Simulation summary

The band of the rock of CH3 bonded to Si (mixed with the antisymmetric Si-C stretch of CH3 bonded to Si; the 3rd highest in wavenumber of 3 such; 2 modes per cell) at the reacting site after the step SiMe3(NMe2) → SiMe3* + NMe2* on clean low-quartz SiO2(0001) terminated by siloxane bridges (1.4 nm² per periodic cell) was studied in rev-vdW-DF2 (remark: such values missed their lab check in r2SCAN+rVV10; the product may have lower forms), where its harmonic wavenumber (intensity-weighted mean) equals 674 cm-1.